First-principles data

compound, system, functional, remark, result
"S-doped BAs (F-43m, 3.12% of As sites substituted, 1.1×10²¹ cm⁻³)", "periodic neutral impurities, r2SCAN lattice of the undoped host, spin-orbit coupling neglected", TASK on r2SCAN geometries, the same calculation in HSE06 missed its lab check, "calculated energy gap change of the dopant-free host with an equal number of excess electrons in a homogeneous neutralizing background -0.020 eV; electron effective mass from the plasma frequency (undoped host in jellium, same n) 0.347 mₑ; unscreened plasma energy Ep of the undoped host with an equal conduction-electron density on a uniform positive background 2.13 eV"
"Be-doped AlSb (F-43m, 2.7×10²⁰ cm⁻³, 1.56% of Al sites substituted)", "ordered doping with neutral centers, lattice parameters constrained to undoped r2SCAN+rVV10 values, excluding spin-orbit coupling", TASK on r2SCAN geometries, the same calculation in HSE06 missed its lab check, "calculated change in Eg on adding as many holes to the undoped host in jellium 0.010 eV; hole effective mass from the plasma frequency (undoped host in jellium, same p) 0.395 mₑ; unscreened plasmon energy of the undoped host at matched hole density in a homogeneous neutralizing background 0.967 eV"
"Al-doped ZnSe (F-43m, 6.9×10²⁰ cm⁻³, 3.12% of Zn sites substituted)", "periodic neutral impurities, r2SCAN lattice of the undoped host, spin-orbit coupling neglected", TASK on r2SCAN geometries, the same calculation in HSE06 missed its lab check, calculated energy gap change of the dopant-free host with an equal number of excess electrons in a homogeneous neutralizing background -0.043 eV
Zn2SnO4 (P4122) with Ti at 1.5×10²¹ cm⁻³ on 6.25% of Zn sites, "neutral dopant in a periodic supercell, site coordinated by 6 O, undoped r2SCAN lattice parameters, site symmetry 2, without SOC", LAK on r2SCAN geometries, the same calculation in HSE06 missed its lab check, "calculated energy gap change of the dopant-free host with an equal number of excess electrons in a homogeneous neutralizing background -0.008 eV; increase in the absorption threshold energy on adding the same number of electrons to the undoped host in jellium 1.353 eV; electron effective mass from the plasma frequency (undoped host in jellium, same n) 0.465 mₑ; unscreened plasma energy Ep of the undoped host with an equal conduction-electron density on a uniform positive background 2.14 eV"
MgZnO2 (Pmc21) with Si on 12.5% of the Mg sites (2.6×10²¹ cm⁻³), "ordered alloy, periodic array of neutral dopants, at the undoped r2SCAN lattice, no spin-orbit coupling", TASK on r2SCAN geometries, the same calculation in HSE06 missed its lab check, "calculated energy gap change of the dopant-free host with an equal number of excess electrons in a homogeneous neutralizing background -0.345 eV; increase in the absorption threshold energy on adding the same number of electrons to the undoped host in jellium 1.880 eV; electron effective mass from the plasma frequency (undoped host in jellium, same n) 0.714 mₑ; unscreened plasma energy Ep of the undoped host with an equal conduction-electron density on a uniform positive background 3.20 eV"
Zn2SnO4 (P4122) with Cl at 1.5×10²¹ cm⁻³ on 3.12% of O sites, "q = 0 dopants repeated periodically, site bonded to 3 Zn and 1 Sn, r2SCAN lattice constants of the undoped host, site point group 1, spin-orbit omitted", r²SCAN, the same calculation in HSE06 missed its lab check, "calculated energy gap change of the dopant-free host with an equal number of excess electrons in a homogeneous neutralizing background -0.021 eV; increase in the absorption threshold energy on adding the same number of electrons to the undoped host in jellium 1.362 eV; electron effective mass from the plasma frequency (undoped host in jellium, same n) 0.469 mₑ; unscreened plasma energy Ep of the undoped host with an equal conduction-electron density on a uniform positive background 2.13 eV"
"Mg-doped BAs (F-43m, 3.12% of B sites substituted, 1.1×10²¹ cm⁻³)", "periodic neutral impurities, r2SCAN lattice of the undoped host, spin-orbit coupling neglected", TASK on r2SCAN geometries, the same calculation in HSE06 missed its lab check, "calculated change in Eg on adding as many holes to the undoped host in jellium 0.020 eV; hole effective mass from the plasma frequency (undoped host in jellium, same p) 0.312 mₑ; unscreened plasmon energy of the undoped host at matched hole density in a homogeneous neutralizing background 2.25 eV"
"Zn-doped GaSb (F-43m, 6.25% of Ga sites substituted, 1.1×10²¹ cm⁻³)", "ordered doping with neutral centers, lattice parameters constrained to undoped r2SCAN+rVV10 values, excluding spin-orbit coupling", LAK on r2SCAN geometries, the same calculation in HSE06 missed its lab check, "calculated change in Eg on adding as many holes to the undoped host in jellium -0.010 eV; absorption-edge upshift ΔE (undoped host + jellium, same hole concentration p) 0.694 eV; hole effective mass from the plasma frequency (undoped host in jellium, same p) 0.356 mₑ; unscreened plasmon energy of the undoped host at matched hole density in a homogeneous neutralizing background 2.06 eV"
MgZnO2 (Pmc21) with 6.25% of the Mg sites occupied by Hf (1.3×10²¹ cm⁻³), "ordered alloy, periodic dopants in charge state q = 0, undoped lattice parameters from r2SCAN, w/o SOC", HSE06 on r2SCAN geometries, this method missed its lab check, "calculated energy gap change of the dopant-free host with an equal number of excess electrons in a homogeneous neutralizing background -0.300 eV; increase in the absorption threshold energy on adding the same number of electrons to the undoped host in jellium 1.419 eV; electron effective mass from the plasma frequency (undoped host in jellium, same n) 0.548 mₑ; unscreened plasma energy Ep of the undoped host with an equal conduction-electron density on a uniform positive background 2.58 eV"
"Tl-doped SiGe (F-43m, 3.7×10²⁰ cm⁻³, 1.56% of Si sites substituted)", "ordered alloy, periodic dopants in charge state q = 0, undoped lattice parameters from r2SCAN, w/o SOC", TASK on r2SCAN geometries, the same calculation in HSE06 missed its lab check, "calculated change in Eg on adding as many holes to the undoped host in jellium 0.009 eV; hole effective mass from the plasma frequency (undoped host in jellium, same p) 0.273 mₑ; unscreened plasmon energy of the undoped host at matched hole density in a homogeneous neutralizing background 1.36 eV"
MgZnO2 (Pmc2₁) containing 6.6×10²⁰ cm⁻³ Ga dopants on Mg sites (Ga occupancy of 3.12% of the Mg sites), "ordered alloy, periodic dopants in charge state q = 0, undoped lattice parameters from r2SCAN, w/o SOC", TASK on r2SCAN geometries, the same calculation in HSE06 missed its lab check, "calculated energy gap change of the dopant-free host with an equal number of excess electrons in a homogeneous neutralizing background -0.048 eV; increase in the absorption threshold energy on adding the same number of electrons to the undoped host in jellium 0.652 eV; electron effective mass from the plasma frequency (undoped host in jellium, same n) 0.456 mₑ; unscreened plasma energy Ep of the undoped host with an equal conduction-electron density on a uniform positive background 1.41 eV"
"Cd-doped SiGe (F-43m, 6.25% of Ge sites substituted, 1.5×10²¹ cm⁻³)", "ordered alloy, periodic dopants in charge state q = 0, undoped lattice parameters from r2SCAN, w/o SOC", LAK on r2SCAN geometries, the same calculation in HSE06 missed its lab check, "calculated change in Eg on adding as many holes to the undoped host in jellium 0.059 eV; hole effective mass from the plasma frequency (undoped host in jellium, same p) 0.410 mₑ; unscreened plasmon energy of the undoped host at matched hole density in a homogeneous neutralizing background 3.14 eV"